compound	functional	shortest bond from adsorbate C to surface Ru [Å]	shortest bond from adsorbate H to surface Ru [Å]	longest C-H bond length within the adsorbate [Å]	C-C bond length within the adsorbate [Å]
C2H5 adsorbed on Ru(10-15)	rev-vdW-DF2	2.16	1.89	1.19	1.50